Computed values

Within WC, chalcopyrite CuGaTe2 is found to have a calculated smallest direct gap of 0.251 eV. When CuGaTe2 (I-42d) is measured, the band gap is 1.23 eV (chalcopyrite).

orthorhombic TiWAs2 (space group Pmc21, No. 26) was studied in DFT-HSE06, where its calculated band gap equals 0.00 eV.

Within WC, tetragonal PbAgTeF (space group P4/nmm, No. 129) is found to have an electron effective mass m* of 0.26 mₑ.

Within DFT-r2SCAN, rhombohedral YAlO3 (space group R-3c, No. 167) is found to have a volumetric mass density of 5.396 g/cc, an average nearest-neighbour interatomic distance of 1.959 angstrom, a unit-cell parameter a of 5.259 angstrom, a lattice parameter c of 12.63 angstrom and a ⟨d⟩ from the Y site to its 6 NNs of 2.435 angstrom. Experimentally, YAlO3 (orthorhombic perovskite, Pnma) has a density of 5.35 g/cm³.

Within DFT-PBEsol, a two-dimensional crystal of ZnCl2 is found to have an ionisation energy of 7.74 eV.

Within revM11, monoclinic Mg2ZnHgTe4 (space group Pm, No. 6) is found to have a calculated band gap of 5.96 eV.

cubic MgY2Ag (space group Fm-3m, No. 225) was studied in RPA@r2SCAN, where its formation energy equals -0.17 eV per atom.

cubic IrSi2 (space group Fm-3m, No. 225) was studied in DFT-PBEsol, where its bulk modulus equals 197 GPa.

Within PET-OMat-S (machine-learned potential), Co4NiCu5 (space group Cm) is found to have a bulk modulus of 167 GPa.

C28H32CdO9 (space group C2) was studied in DD-r2SCANH, where its calculated band gap equals 5.40 eV.

orthorhombic Ir2Rh4Al3Ga3 (space group Pmmm, No. 47) (ε_[100] = +2.4%, uniaxial) was studied in DFT-r2SCAN, where its volume per atom equals 13.5 Å^3/atom.

orthorhombic Ti2Al7 (space group Fmmm, No. 69) was studied in DFT-r2SCAN, where its volumetric mass density equals 3.305 g/cc, its average nearest-neighbour interatomic distance equals 2.596 angstrom, its unit-cell parameter a equals 5.036 angstrom, its cell parameter along the b axis equals 8.990 angstrom, its lattice parameter c equals 12.63 angstrom and its first-shell ⟨d⟩ at the Al site equals 2.821 angstrom.

Within DFT-PBEsol, NaKMg2BiSb (space group Aem2) is found to have a formation energy of -0.49 eV per atom.

monoclinic Cd4Zn2S3Te3 (space group Cm, No. 8) (+0.5% (001) biaxial strain) was studied in DFT-HSE06, where its calculated smallest direct gap equals 1.020 eV, its strain energy equals 0.269 meV atom⁻¹ and its mean biaxial stress (tension positive) equals 0.477 GPa.

Within DFT-PBEsol, ScInSe3 (space group P21/m) is found to have a polycrystalline transverse sound velocity of 1.597 km s⁻¹ and a Debye temperature ΘD from the average sound velocity of 183.9 K.

Within DFT-r2SCAN, rhombohedral Hg3Zn4S3Te4 (space group R3m, No. 160) is found to have a volume per atom of 27.4 Å^3/atom.

Within DFT-r2SCAN, orthorhombic MgZr4N5 (space group Immm, No. 71) is found to have a bulk modulus of 240 GPa.

Within GFN1-xTB (tight binding), In6NP4As (space group P3m1) (remark: without LO-TO splitting) is found to have a highest-frequency Γ mode without LO–TO splitting of 429 cm-1.

monoclinic Sn3GeTe4 (space group P2/c, No. 13) was studied in DFT-PBEsol, where its volume per atom equals 29.5 Å^3/atom.

FePd6Cu (space group P4/mmm) was studied in DFT (LDA), where its lowest q = 0 optical phonon frequency ν_opt (minus sign if imaginary) equals 108.4 cm-1.

Within MEAM (force field), tetragonal FeCo15Ni4 (space group P4/mmm, No. 123) is found to have a bulk modulus of 210 GPa.

rhombohedral Ca6W2N6O (space group R-3, No. 148) (at a pressure of 9 GPa) was studied in DFT-PBEsol, where its directionally averaged hole effective mass (harmonic mean) equals 0.783 mₑ and its median optical excitation energy equals 4.589 eV.

orthorhombic Li3PSe4 (space group Pmn21, No. 31) (-1.6% (010) biaxial strain) was studied in DFT-HSE06, where its maximum distance from P to its first-shell neighbors equals 2.206 angstrom and its relative change in the (010) interplanar spacing equals 1.605 %.

Within DFT-PBEsol, hexagonal Ni3Co (space group P63/mmc, No. 194) (+2.4% (0001) biaxial strain) is found to have a volume per atom of 10.7 Å^3/atom.